{"compound": "unsupported 5-cation-layer ZrO2 (111) slab cleaved from the monoclinic P21/c phase", "system": "pristine surface", "method": "r²SCAN+rVV10", "remark": "the same calculation in HSE06 missed its lab check; the k-mesh can miss a band edge", "ionisation energy (from the bulk band edge, mean of both faces) [eV]": 7.20}
{"compound": "vacuum-separated Hf0.5Zr0.5O2 (101) slab containing 8 cation planes and constructed from the non-centrosymmetric orthorhombic structure (space group Pca2_1)", "system": "polar axis c, Hf and Zr in alternate planes, with 1 × (O replaced by N on the positive face and H⁺ added on the negative face) per 37 Å² cell", "method": "r²SCAN+rVV10", "remark": "the same calculation in HSE06 missed its lab check; sensitive to the arrangement of H; the k-mesh can miss a band edge", "ionisation energy (from the bulk band edge, polarization's positive face) [eV]": 6.44, "ionisation energy (from the bulk band edge, polarization's negative face) [eV]": 6.06}
{"compound": "vacuum-separated HfO2 (100) slab containing 6 cation planes and constructed from the non-centrosymmetric orthorhombic structure (space group Pca2_1)", "system": "polarization along c, NH substituted for O on both surfaces, 1 per surface per 25 Å² cell", "method": "HSE06 on r²SCAN+rVV10 geometries", "remark": "this method missed its lab check; sensitive to the arrangement of H; the k-mesh can miss a band edge", "ionisation energy (from the bulk band edge, mean of both faces) [eV]": 7.67}